Calculated properties

## monoclinic ZrTa5Mo6 [C2/m], neutral missing Ta atom (v_{Ta}) (site 3 of 3), 24 atoms per supercell
r²SCAN results
DOS within ~0.4 eV of EF: 0.960 states/eV per atom

## Al6N4PSb [Cm], neutral Al vacancy (site 1 of 6), 24-atom cell
HSE12s+SOC results
DOS within ~0.4 eV of EF: 0.042 states/eV per atom

## orthorhombic TaAl2 [Pnma], substitutional Zr on the Ta site (Zr_{Ta}), 1 in every 8 substituted
GGA-PBEsol results
DOS within ~0.4 eV of EF: 0.391 states/eV per atom

## tetragonal Hf2PdH2 [I4/mmm]
optB88-vdW results
DOS within ~0.4 eV of EF: 0.611 states/eV per atom